{"compound": "tetragonal SnHgAg2Se4", "space_group": "No. 121", "method": "PBEsol", "lowest optical phonon at the zone centre (negative if imaginary) [cm⁻¹]": 20.49}
{"compound": "cubic InAg2", "space_group": "No. 227", "method": "PET-OMat-S (machine-learned potential)", "lowest optical phonon at the zone centre (negative if imaginary) [cm⁻¹]": -48.61}
{"compound": "Ba2CaO3", "space_group": "C2/c", "system": "+3.6% shear strain between [001] and [010]", "method": "r2SCAN", "lowest optical phonon at the zone centre (negative if imaginary) [cm⁻¹]": 44.39, "mean electronic relative permittivity": 3.710, "long-wavelength refractive index (mean over directions)": 1.926}
{"compound": "monoclinic Bi3AuCo", "space_group": "No. 11", "method": "r2SCAN", "lowest optical phonon at the zone centre (negative if imaginary) [cm⁻¹]": 28.23}
{"compound": "orthorhombic Ir2VTaO8", "space_group": "No. 71", "method": "PBEsol", "lowest optical phonon at the zone centre (negative if imaginary) [cm⁻¹]": 44.15}
{"compound": "orthorhombic Co2MoW", "space_group": "No. 65", "method": "MACE-MPA-0 (machine-learned potential)", "lowest optical phonon at the zone centre (negative if imaginary) [cm⁻¹]": 61.51}
{"compound": "SrPtZn", "space_group": "P63/mmc", "method": "HSE06", "lowest optical phonon at the zone centre (negative if imaginary) [cm⁻¹]": 53.62}
{"compound": "HfCuNiAl", "space_group": "P63mc", "method": "MACE-MPA-0 (machine-learned potential)", "lowest optical phonon at the zone centre (negative if imaginary) [cm⁻¹]": 83.77}